Calculated properties

W55Ta5B40 amorphous alloy by r2SCAN (remark: a learned potential made the glass; this method failed its lab check) → total thermal conductivity κ at 300 K 4.78 W/(m·K), 300 K electronic heat conductivity λe 4.27 W/(m·K), κL(300 K) 0.52 W/(m·K)
amorphous 38.4In2O3·40SnO2·14.4Ga2O3·7.2Al2O3 by r2SCAN+rVV10 (remark: a learned potential made the glass; this method failed its lab check; its conductivities tend to be low) → harmonic (Allen-Feldman) thermal conductivity at 600 K 0.893 W/(m·K)
amorphous 45.5Ta2O5·23.6Bi2O3·12.7Al2O3·18.2WO3 by r2SCAN with HSE06's shift (remark: a learned potential made the glass) → calculated Tauc gap energy ET 4.226 eV, refractive index n at λ = 633 nm 2.069
a-Al25Si12.5O62.5, carbon interstitial defect (C_{i}), site-averaged by HSE06 (remark: this method failed its lab check; a learned potential made the glass; HSE06 spreads holes too much in silica) → (2-/-) level relative to the valence band maximum 4.47 eV, (2-/-) level's depth below the conduction band minimum 1.27 eV, (0/2+) level relative to the valence band maximum 2.86 eV, (0/2+) level's depth below the conduction band minimum 2.88 eV, (2-/0) level relative to the valence band maximum 4.20 eV, (2-/0) level's depth below the conduction band minimum 1.54 eV
amorphous 82.7HfO2·12.6BaO·4.7Al2O3 by r2SCAN+rVV10 (remark: a learned potential made the glass; this method failed its lab check; its conductivities tend to be low) → harmonic (Allen-Feldman) thermal conductivity at 600 K 0.858 W/(m·K)
amorphous 81.9HfO2·6.4Al2O3·11.7TiO2 by r2SCAN+rVV10 (remark: a learned potential made the glass) → Born effective charge averaged over Al atoms 3.04 e, Born effective charge averaged over Hf atoms 5.01 e, Born effective charge averaged over O atoms -2.44 e, Born effective charge averaged over Ti atoms 4.65 e
a-As46Te54 by r2SCAN+rVV10 (remark: a learned potential made the glass; its conductivities tend to be high) → minimum thermal conductivity κ_min at 300 K from the Cahill model 0.25 W/(m·K), Cahill-Pohl minimum thermal conductivity at high temperature 0.26 W/(m·K), longitudinal sound velocity 2.22 km/s, S-wave velocity 1.20 km/s
amorphous La39Si36Al25 oxide by r2SCAN+rVV10 (remark: a learned potential made the glass) → mass per unit volume 4.351 g/cm3, Young's modulus 80.304 GPa, mean number of nearest neighbours around a cation 5.338, mean nearest-neighbour bond distance 2.135 Å, formation energy -3.391 eV atom⁻¹
amorphous HfAl2O5, Ge on Al's site, mean over sites by r2SCAN (remark: the same calculation in HSE06 failed its lab check; a learned potential made the glass) → (0/+) level relative to the valence band maximum 3.25 eV, (-/0) level relative to the valence band maximum 2.39 eV, (-/+) level relative to the valence band maximum 2.82 eV
a-In15Se66S19 by r2SCAN+rVV10 (remark: a learned potential made the glass) → constant-volume specific heat (harmonic approximation, 500 K) 0.324 kJ/(kg K), constant-volume specific heat (harmonic approximation, 600 K) 0.326 kJ/(kg K)
a-Ge25Sb15Te60 by r2SCAN with HSE06's shift (remark: a learned potential made the glass; this method failed a lab check: Tauc gap, between like materials) → calculated Tauc gap energy ET 0.567 eV
a-Ga9Si8As41Te42 by HSE06 (remark: a learned potential made the glass) → calculated energy gap excluding band tails 1.515 eV
a-Sn5Sb17Se78 by r2SCAN+rVV10 (remark: a learned potential made the glass; its conductivities tend to be high) → minimum thermal conductivity κ_min at 300 K from the Cahill model 0.25 W/(m·K), Cahill-Pohl minimum thermal conductivity at high temperature 0.25 W/(m·K), longitudinal sound velocity 2.13 km/s, S-wave velocity 1.13 km/s
Co59Fe15B26 amorphous alloy by r2SCAN (remark: a learned potential made the glass; this method failed its lab check) → κL(300 K) 0.89 W/(m·K)
amorphous 47.9GeO2·32.3TiO2·15Ga2O3·4.8Ta2O5 by r2SCAN with HSE06's shift (remark: a learned potential made the glass) → calculated Tauc gap energy ET 4.535 eV, refractive index n at λ = 633 nm 1.938
amorphous 61ZrO2·39TiO2 by r2SCAN+rVV10 (remark: a learned potential made the glass) → mass per unit volume 4.986 g/cm3, Young's modulus 143.401 GPa, mean number of nearest neighbours around a cation 6.310, mean nearest-neighbour bond distance 2.070 Å, formation energy -3.526 eV atom⁻¹